DFT results

Crystal; System; Theory; Remark; Shortest interfacial S-Rh bond, adsorbate S to substrate Rh [Å]
Rh(111) with adsorbed H2S and no other surface species or termination layer; coverage 1.01 per nm², intact; vdW-DF2; at best metastable, as a reacted form is lower in r2SCAN+rVV10; 2.41